Simulation summary

## CsRb2NbSe3Te [Cm]
DFT (PBEsol) results
calculated smallest valence-to-conduction band gap at the same k-point: 1.816 eV

## Cu2GaAlSe4 [I-4]
PET-OMAD-S+D3(BJ) (machine-learned potential) results
formation energy from the elements: -0.5 eV per atom